First-principles data

MnMoN2 (space group Pbcm), (001) surface by r²SCAN → work function φ 3.66 eV
HfTaN3 (space group R3c), neutral N vacancy by r²SCAN → change in net magnetic moment per vacancy 0.00 μB
As₂Te₃ (space group R-3c, no. 167), spin-unpolarized by r2SCAN+rVV10 → formation energy 0.02 eV/atom; vs measured: As2Te3 (C2/m): formation enthalpy -9 kcal/mol (298 K)
LaBiSe (space group P4/nmm) by r2SCAN+rVV10 → magnetic moment per atom 0.00 μ_B/atom
Cd₂₇Be₆Ga₂S₃₅ (space group P1, no. 1) by HSEsol → formation energy -0.79 eV/atom
FeVO₄ (space group P-1, no. 2) by r2SCANh → magnetic moment per atom 0.00 μ_B/atom
Nd₂CuGa₃ (space group Imm2, no. 44) by GGA-PBEsol → elastic shear modulus 37 GPa, E 97 GPa
BaZnS2 (space group Pnma) by r²SCAN → calculated energy band gap 2.30 eV
Ba₃In₂O₅Cl₂ (space group I4/mmm, no. 139) by r2SCAN+rVV10 → ionisation energy of a hydrogen-like donor 17.88 meV, donor Bohr radius 19.4 Å, static dielectric constant for point-charge screening 20.8
Cu₅MnSe₄ (space group Imma, no. 74) by r²SCAN → highest magnetic moment on any atom 4.10 μB, magnetisation μ0M 0.25 T, modulus of the electron spin polarization P(EF) 98 %, magnetic energy difference ΔE = E_other − EFM (lowest-energy other order) 39 meV per magnetic atom
AgIrO₃ (space group F-43m, no. 216) by r²SCAN → K0 163 GPa
Cs₂MgSiS₄ (space group P2/c, no. 13) by HSE → calculated energy band gap 4.25 eV